Simulation summary

BaFeN<sub>3</sub> in C2/m, No. 12 / r2SCAN / shear modulus: 14.3 GPa / Young's modulus: 38.8 GPa / Poisson ratio: 0.36 / density: 4.15 g/cm³ / hydrostatic bulk modulus: 40.8 GPa / universal anisotropy index: 3.4
LiLaNiSn in F-43m, No. 216 / r2SCAN / energy of formation: -0.54 eV/atom
Mg14CoCrO16 in Pmmm / r²SCAN+U / field gradient Vzz (Co): -4.37 ×10²¹ V/m² / field gradient's asymmetry (Co): 0.70 / quadrupole coupling size (Co): 44.3 MHz / highest NQR line (Co): 9.00 MHz / field gradient Vzz (Cr): 2.76 ×10²¹ V/m² / field gradient's asymmetry (Cr): 0.04
Cu<sub>5</sub>Au<sub>2</sub> in C2/m, No. 12 / r2SCAN / states at the Fermi level: 0.28 per eV per atom
BaLa2WO7 in P21/c / r2SCAN / electron density of states mass: 4.0 m_e / effective density of conduction states at 300 K: 2e+20 per cm³ / distance to the next conduction band: 0.00 eV / hole mass: 6.7 m_e / hole density of states mass: 8.1 m_e / effective density of valence states at 300 K: 5.8e+20 per cm³
Ca2Pt2Al in Immm / r2SCAN / elastic constant (C11): 162 GPa / elastic constant (C12): 69.1 GPa / elastic constant (C13): 61.6 GPa / elastic constant (C22): 186 GPa / elastic constant (C23): 39.7 GPa / elastic constant (C33): 109 GPa
Ba<sub>8</sub>SrIn<sub>2</sub> in Imm2, No. 44 / r2SCAN / volume: 52.8 Å³/atom
Y<sub>2</sub>ScHfP<sub>4</sub> in P2/m, No. 10 / r2SCAN / colour CIELAB (L*): 67 / colour CIELAB (a*): -3 / colour CIELAB (b*): -3 / colour CIELAB (C*): 4
BaMgPd<sub>2</sub>In<sub>4</sub> in Amm2, No. 38 / r2SCAN / resistivity times mean free path along worst axis: 30.2 ×10⁻¹⁶ Ω m²
CaIn<sub>2</sub>Ge in P4/mmm, No. 123 / r2SCAN / plasma frequency: 7.90 eV / rms Fermi velocity: 11.6 ×10⁵ m/s / resistivity times mean free path: 9.51 ×10⁻¹⁶ Ω m² / lowest plasma frequency: 7.58 eV / highest plasma frequency: 8.50 eV / resistivity times mean free path along best axis: 8.08 ×10⁻¹⁶ Ω m²
KCu<sub>2</sub>Mg<sub>2</sub>V<sub>3</sub>O<sub>12</sub> in C2/c, No. 15 / r²SCAN+U / mean Bader basin volume (K): 17.0 Å³ / mean Bader basin volume (Cu): 11.3 Å³ / mean Bader basin volume (Mg): 4.7 Å³ / mean Bader basin volume (V): 7.2 Å³ / mean Bader basin volume (O): 14.6 Å³
LaRu<sub>2</sub>Sb<sub>2</sub> in P4/nmm, No. 129 / r2SCAN / mean Bader charge (La): 1.58 e / mean Bader charge (Ru): -0.75 e / mean Bader charge (Sb): -0.04 e
Sr2Ag6Sn in P-3m1 / r2SCAN / unscreened plasma energy of free electrons: 4.02 eV / least unscreened plasma energy over polarisations: 3.83 eV / lowest plasmon: 8.41 eV / plasmonic quality −ε1/ε2 at 633 nm: 0.75 / sunlight absorbed by an opaque piece: 30 % / daylight through a 10 nm film: 31 %
Cu<sub>3</sub>MgFe<sub>2</sub>O<sub>8</sub> in R-3m, No. 166 / r²SCAN+U / net moment: 0.36 μB/atom
ordered ScSe<sub>0.2</sub>S<sub>0.8</sub> in R-3m, No. 166 / r2SCAN / plasma frequency: 4.82 eV / rms Fermi velocity: 5.31 ×10⁵ m/s / resistivity times mean free path: 12.0 ×10⁻¹⁶ Ω m² / lowest plasma frequency: 3.98 eV / highest plasma frequency: 5.19 eV / resistivity times mean free path along best axis: 10.7 ×10⁻¹⁶ Ω m²
Mn<sub>3</sub>Ti<sub>5</sub>O<sub>16</sub> in Cm, No. 8 / r²SCAN+U / net moment: 0.00 μB/atom
ordered Hf<sub>0.5</sub>Zr<sub>0.5</sub>AsSe in Imm2, No. 44 / r2SCAN / quadrupole coupling size (Zr): 13.4 MHz / highest NQR line (Zr): 3.88 MHz / field gradient Vzz (As): 21.4 ×10²¹ V/m² / field gradient's asymmetry (As): 0.39 / quadrupole coupling size (As): 161 MHz / highest NQR line (As): 82.3 MHz
MgCu<sub>2</sub>Au<sub>2</sub> in C2/m, No. 12 / r2SCAN / bulk modulus: 126 GPa
SrPd<sub>4</sub>Sn<sub>2</sub> in P4<sub>2</sub>/mnm, No. 136 / r2SCAN / states at the Fermi level: 0.56 per eV per atom
V<sub>6</sub>Fe<sub>5</sub>Ru in Immm, No. 71 / r2SCAN / site moments (Ru): 0.42 μB
Ba<sub>4</sub>Nb<sub>2</sub>O<sub>9</sub> in P6<sub>3</sub>/m, No. 176 / r2SCAN / bulk over shear modulus: 2.43 / longitudinal sound speed: 4.78 km/s / transverse sound speed: 2.47 km/s / mean sound speed: 2.76 km/s / Debye temperature: 316 K / minimum lattice thermal conductivity: 0.80 W/(m K)
Ag2Cr2O7 in P-1 / r2SCAN / calculated least direct gap: 1.57 eV
SrAuIn<sub>2</sub> in P2<sub>1</sub>/m, No. 11 / r2SCAN / interband ε2 (0.5 eV): 47 / interband ε2 (0.75 eV): 34 / interband ε2 (1 eV): 29 / interband ε2 (1.25 eV): 32 / interband ε2 (1.5 eV): 26 / interband ε2 (2 eV): 24
Au5Ga in P21/m / r2SCAN / field gradient Vzz (Ga): -2.88 ×10²¹ V/m² / field gradient's asymmetry (Ga): 0.24 / quadrupole coupling size (Ga): 11.9 MHz / highest NQR line (Ga): 6.01 MHz
Hf<sub>2</sub>RhAu in C2/m, No. 12 / r2SCAN / unscreened plasma energy of free electrons: 3.05 eV / least unscreened plasma energy over polarisations: 2.20 eV / lowest plasmon: 13.12 eV / plasmonic quality −ε1/ε2 at 633 nm: 0.20 / sunlight absorbed by an opaque piece: 43 % / daylight through a 10 nm film: 30 %
Ti<sub>2</sub>V<sub>5</sub>W<sub>5</sub> in P3m1, No. 156 / r2SCAN / plasma frequency: 4.63 eV / rms Fermi velocity: 3.89 ×10⁵ m/s / resistivity times mean free path: 10.1 ×10⁻¹⁶ Ω m² / lowest plasma frequency: 4.60 eV / highest plasma frequency: 4.70 eV / resistivity times mean free path along best axis: 10.1 ×10⁻¹⁶ Ω m²
Mo<sub>2</sub>Co in I4/mcm, No. 140 / r2SCAN / volume: 13.9 Å³/atom
Cs<sub>3</sub>YF<sub>6</sub> in P2<sub>1</sub>/c, No. 14 / r2SCAN / field gradient Vzz (Y): 1.39 ×10²¹ V/m² / field gradient's asymmetry (Y): 0.20
3R-tantalum disulfide in R3m, No. 160 / r2SCAN / mean spins with what they induce (Ta): 1.08 μB
TiRuRh<sub>6</sub> in P4/mmm, No. 123 / r2SCAN / mean Bader charge (Ti): 1.55 e / mean Bader charge (Ru): 0.26 e / mean Bader charge (Rh): -0.30 e
bismuth indate in C2/c, No. 15 / r2SCAN / energy of formation: -1.54 eV/atom
La<sub>3</sub>Ni<sub>3</sub>Bi in P6<sub>3</sub>/m, No. 176 / r2SCAN / states at the Fermi level: 0.47 per eV per atom